DFT results

ZrVSe2Te2, sheet; PW91; magnetic moment per atom: 0.2 Bohr magnetons per atom
hexagonal MnS (P63/mmc, hexagonal), in the unit cell of MnSe; PBE; magnetic moment per atom: 0.0 Bohr magnetons per atom
cubic TiPtAl2 (Fm-3m, cubic), +1% axial strain in the [110] direction; LDA; magnetic moment per atom: 0.5 Bohr magnetons per atom
rhombohedral La2FeAlO6 (R-3, rhombohedral), -1.5% (0001) biaxial strain; PBEsol (remark: doubtful); magnetic moment per atom: 0.1 Bohr magnetons per atom
monoclinic InVP2Cl2 (Pm, monoclinic); PBE+D3(BJ); magnetic moment per atom: 0.3 Bohr magnetons per atom
orthorhombic Rb7CrAs4 (Pmn21, orthorhombic); PBE; magnetic moment per atom: 0.1 Bohr magnetons per atom
TbN (Fm-3m), -0.8% uniaxial strain along [111]; PBEsol; magnetic moment per atom: 3.0 Bohr magnetons per atom [experimental value: unstrained TbN (Fm-3m): saturation moment per atom = 3.15 μB (0 K)]
LaCo4B (P6/mmm); PBE; magnetic moment per atom: 0.6 Bohr magnetons per atom [experimental value: saturation moment per atom = 0.533 μB (CeCo4B type)]
monoclinic MnFeGa2F10 (C2/m, monoclinic); r2SCAN; magnetic moment per atom: 0.6 Bohr magnetons per atom
rhombohedral MnFeCo3Ni3 (R-3m, rhombohedral), -0.8% (0001) biaxial strain; r2SCAN; magnetic moment per atom: 1.6 Bohr magnetons per atom
tetragonal Co3TeF12 (I4/mmm, tetragonal); r2SCAN; magnetic moment per atom: 0.3 Bohr magnetons per atom
orthorhombic Ir3CoO6 (Cmmm, orthorhombic); PBE+U; magnetic moment per atom: 0.3 Bohr magnetons per atom
orthorhombic RuVO4 (Cmmm, orthorhombic), in the unit cell of RuNbO4; LDA; magnetic moment per atom: 0.1 Bohr magnetons per atom
monoclinic Mn2STe (Pm, monoclinic), -0.75% axial strain in the [100] direction; HSE06; magnetic moment per atom: 0.0 Bohr magnetons per atom
tetragonal RbCuVN2 (P-4m2, tetragonal); PBE; magnetic moment per atom: 0.2 Bohr magnetons per atom
orthorhombic FePdNi (Imm2, orthorhombic), -1% axial strain in the [010] direction; PBEsol; magnetic moment per atom: 1.2 Bohr magnetons per atom